First-principles data

## rhombohedral scandium trialuminide (No. 166)
r2SCAN results
spin polarisation of the current, negative for the minority spin: 0.00 %
lowest plasma frequency of any direction: 3.77 eV
highest plasma frequency of any direction: 4.32 eV
resistivity times mean free path: 19.2 10⁻¹⁶ Ω m²
resistivity times mean free path, along the best axis: 17.8 10⁻¹⁶ Ω m²
resistivity times mean free path, along the worst axis: 22.6 10⁻¹⁶ Ω m²